Relaxed structures from a DFT study of SiHCl3 adsorbed on Si-terminated tetragonal MoSi2(112) precovered with 3.6 (Cp) per nm²

They can include metastable forms and reference structures, such as a clean host or a free molecule. Learned potentials proposed many of the starting structures, and made any amorphous part.

A slab (C30H30Mo32Si80), relaxed in rev-vdW-DF2 with the first 64 atoms held:
172
Lattice="12.8556 0 0 -0.0108 12.8556 0 0 0 30" pbc="T T F"
Si 0.033 0.033 6
Si 6.461 0.033 6
Si 3.244 3.247 6
Si 9.672 3.247 6
Si 0.028 6.461 6
Si 6.456 6.461 6
Si 3.239 9.675 6
Si 9.667 9.675 6
Si 4.03 0.817 6.673
Si 10.458 0.817 6.673
Si 0.814 4.031 6.673
Si 7.242 4.031 6.673
Si 4.025 7.245 6.673
Si 10.453 7.245 6.673
Si 0.808 10.459 6.673
Si 7.236 10.459 6.673
Mo 1.63 1.631 7.321
Mo 8.058 1.631 7.321
Mo 4.841 4.845 7.321
Mo 11.269 4.845 7.321
Mo 1.624 8.059 7.321
Mo 8.052 8.059 7.321
Mo 4.836 11.273 7.321
Mo 11.263 11.273 7.321
Si 5.657 2.445 7.968
Si 12.085 2.445 7.968
Si 2.44 5.659 7.968
Si 8.868 5.659 7.968
Si 5.652 8.873 7.968
Si 12.079 8.873 7.968
Si 2.435 12.087 7.968
Si 8.863 12.087 7.968
Si 0.015 0.015 8.641
Si 6.443 0.015 8.641
Si 3.226 3.229 8.641
Si 9.654 3.229 8.641
Si 0.01 6.443 8.641
Si 6.438 6.443 8.641
Si 3.221 9.657 8.641
Si 9.649 9.657 8.641
Mo 4.042 0.829 9.289
Mo 10.47 0.829 9.289
Mo 0.826 4.043 9.289
Mo 7.253 4.043 9.289
Mo 4.037 7.257 9.289
Mo 10.465 7.257 9.289
Mo 0.82 10.471 9.289
Mo 7.248 10.471 9.289
Si 1.642 1.643 9.937
Si 8.069 1.643 9.937
Si 4.853 4.857 9.937
Si 11.281 4.857 9.937
Si 1.636 8.071 9.937
Si 8.064 8.071 9.937
Si 4.847 11.285 9.937
Si 11.275 11.285 9.937
Si 5.639 2.427 10.609
Si 12.066 2.427 10.609
Si 2.422 5.641 10.609
Si 8.85 5.641 10.609
Si 5.633 8.855 10.609
Si 12.061 8.855 10.609
Si 2.417 12.069 10.609
Si 8.845 12.069 10.609
Mo 0.015 0.024 11.242
Mo 3.226 3.227 11.245
Mo 0.009 6.451 11.242
Mo 3.221 9.655 11.244
Mo 6.44 0.015 11.261
Mo 9.661 3.228 11.268
Mo 6.435 6.443 11.261
Mo 9.655 9.656 11.268
Si 0.804 4.024 11.836
Si 0.799 10.452 11.836
Si 4.029 0.812 11.861
Si 10.456 0.814 11.865
Si 7.235 4.032 11.871
Si 4.023 7.239 11.86
Si 10.451 7.241 11.865
Si 7.23 10.46 11.87
Si 1.646 1.621 12.737
Si 1.64 8.048 12.736
Si 8.052 1.632 12.751
Si 4.845 4.848 12.767
Si 11.264 4.861 12.76
Si 8.046 8.059 12.75
Si 4.84 11.275 12.765
Si 11.259 11.289 12.758
Mo 5.631 2.419 13.134
Mo 2.402 5.618 13.133
Mo 8.839 5.642 13.144
Mo 5.625 8.848 13.133
Mo 2.396 12.045 13.133
Mo 8.834 12.069 13.144
Mo 12.053 2.41 13.17
Mo 12.048 8.838 13.17
Si 0.022 0.045 13.848
Si 3.272 3.227 13.831
Si 0.017 6.473 13.849
Si 3.264 9.657 13.829
Si 6.457 0.045 13.861
Si 9.655 3.253 13.864
Si 6.45 6.473 13.86
Si 9.65 9.68 13.864
Si 0.797 3.998 14.281
Si 0.786 10.43 14.281
Si 3.974 0.778 14.457
Si 10.414 0.779 14.48
Si 7.199 4.007 14.469
Si 3.958 7.22 14.455
Si 10.404 7.211 14.478
Si 7.193 10.433 14.468
H 2.451 1.072 16.25
H 2.41 7.457 16.23
C 10.687 0.734 16.439
C 3.505 0.755 16.36
C 7.024 4.059 16.409
H 11.287 4.971 16.446
C 3.479 7.195 16.354
C 10.679 7.162 16.439
C 7.014 10.48 16.406
H 11.267 11.394 16.45
H 5.928 4.177 16.487
H 5.92 10.612 16.482
H 3.177 11.358 16.541
H 3.276 4.931 16.558
C 11.573 6.002 16.645
C 11.561 12.422 16.65
H 7.196 1.819 16.74
H 7.148 8.237 16.727
H 9.659 0.659 16.819
H 9.652 7.077 16.815
C 11.493 1.888 16.878
H 11.132 2.913 16.883
H 7.606 6.196 16.903
C 11.476 8.321 16.878
H 11.105 9.343 16.886
C 3.657 12.25 16.942
H 7.63 12.605 16.909
C 7.563 2.809 17
C 3.706 5.851 16.953
C 7.532 9.219 16.992
C 12.787 0.012 17.105
H 4.407 2.704 17.114
C 7.781 5.137 17.082
C 12.786 6.457 17.1
H 4.269 9.197 17.094
C 7.787 11.543 17.085
C 12.735 1.451 17.248
C 4.314 1.627 17.241
C 12.723 7.895 17.245
C 4.231 8.118 17.234
H 0.804 5.843 17.319
H 0.79 12.248 17.326
H 0.703 2.078 17.594
H 0.686 8.528 17.589
C 8.54 3.133 17.894
C 8.676 4.578 17.945
C 8.511 9.523 17.89
C 8.671 10.966 17.948
C 4.528 5.988 18.031
C 4.497 12.332 18.012
C 4.913 0.859 18.195
C 4.856 7.393 18.204
H 9.132 2.434 18.484
H 9.09 8.812 18.479
H 9.388 5.114 18.573
H 4.83 11.501 18.635
H 9.391 11.488 18.578
H 4.9 5.182 18.664
H 5.596 1.213 18.967
H 5.511 7.79 18.979
